Computed values

| formula | system | theory | remark | result |
|---|---|---|---|---|
| amorphous SiO$_2$ with 4.1 OH/nm² | reaction O-H* + Mo(PhEt)2 → O-Mo(PhEt)(PhEt·H)* (Mo(PhEt)2 = bis(ethylbenzene)molybdenum) at a full inhibitor layer of trimethoxy(propyl)silane (bound by Si(nPr)(OMe)3 + H* → SiC5H13O2* + CH4O; 2.8 per nm²), supercell area of 1.45 nm² | optB88-vdW//r2SCAN+rVV10 | not checked against measurements; an unconfirmed saddle; one patch of a glass that a learned potential made; the slab has a lower form | E$_{TS}$ relative to the separated reactants 2.97 eV; reaction barrier from the adsorbed state 3.94 eV; TS energy on the inhibited surface relative to that on the uninhibited surface, each at its best site 3.48 eV |
| H-terminated Si(110) (one H per surface Si atom) | etch step (*Si)(*SiH)2SiH + HCl(g) → (*Si)(*SiH)2SiCl + H2(g) (HCl replacing H), in-plane cell area of 1.25 nm² | HSE06-D3(BJ)//r2SCAN+rVV10 with a CCSD(T) cluster correction | not checked against measurements | adsorption energy E$_{ads}$ before reaction (negative = exothermic) -0.12 eV; reaction energy ΔE$_r$ (free reactants → free products) -0.78 eV; reaction energy ΔE$_r$ (free reactants to adsorbed products, desorption excluded) -0.06 eV |
| clean a-InGaZnO$_4$ | etch step CCl4(g) → CCl3 (on 1 Ga and 1 O) + Cl (on 2 Zn) (CCl4 breaking its C-Cl bond), cell area 1.16 nm² | r2SCAN+rVV10 | not checked against measurements; one patch of a glass that a learned potential made; the saddle may be that of another motion | energy barrier from the adsorbed state 0.44 eV; transition state energy with respect to the separated reactants -0.60 eV; reverse barrier 2.45 eV; E$_a$,overall (largest rise from any state to a later one) 0.44 eV |
| the reaction MoCp(CO)2(NO)* → Mo(cyclo[CCHCHCHCH])(CO)2(NO)* + H* on Mo(321) | - | optB88-vdW//rev-vdW-DF2 | this method puts whole depositions too far uphill | ΔE of reaction with adsorbates at infinite separation -0.39 eV |
| polar Pca2₁ orthorhombic HfO$_2$ | 0% biaxial strain relative to the polar phase's (011) plane, lowest-energy orientation for this phase | DFT (LDA) | not checked against measurements | theoretical bandgap energy 4.4 eV |
| bare Ru(0001) surface | one impact of a neutral 5 eV F atom, normal incidence, aimed 0.1 Å from the topmost Ru atom, impact parameters 0.10 Å to top-layer Ru and 1.48 Å to Ru lying 2.0 Å below the top, slab temperature 0 K, depth measured from the topmost host atom (negative above it) | r2SCAN molecular dynamics | the total energy wasn't well conserved; one trajectory, not a mean | E$_{kin}$ of the projectile at 1.1 fs 7.01 eV; E$_{kin}$ of the projectile at 8.3 fs 8.39 eV; E$_{kin}$ of the projectile at 15 fs 8.00 eV; E$_{kin}$ of the projectile at 20.7 fs 0.03 eV; E$_{kin}$ of the projectile at 27.4 fs 4.83 eV; E$_{kin}$ of the projectile at 36.7 fs 3.92 eV |
| polar Pca2₁ HfO$_2$ containing Sr on 6.25% of cation sites together with compensating O-site vacancies on 3.12% of O sites | (001) film, -2% biaxial strain, Hf$_{30}$Sr$_2$O$_{62}$ SQS cell, single domain, axis 1 = long axis, axis 3 ∥ P (fluorite reference) | DFT-r2SCAN | not checked against measurements | effective d$_{33}$ of a film clamped by its substrate, along the film normal -1.96 pm/V |
| a single Mo adatom on Ta(110) with Cu in a quarter of its top layer | - | r2SCAN+rVV10 | the added element's arrangement is assumed | minimum adatom–Ta distance in the ground-state adsorption geometry 2.41 angstrom; adatom height at the lowest-energy site, relative to the outermost atom of the clean surface 1.31 angstrom; q$_{Bader}$ at the most stable adsorption site -0.41 e; absolute value of the Hirshfeld-projected spin moment on the adatom, most stable site 0.00 μ_B |